Calculated properties

formula & space group & theory & average Bader volume per La atom [Å^3] & average Bader volume per Pd atom [Å^3] & average Bader volume per Pt atom [Å^3] & average Bader volume per Ga atom [Å^3] \\
\hline
LaPdPtGa2 & P4/nmm & r2SCAN & 21.6 & 20.9 & 25.8 & 14.8 \\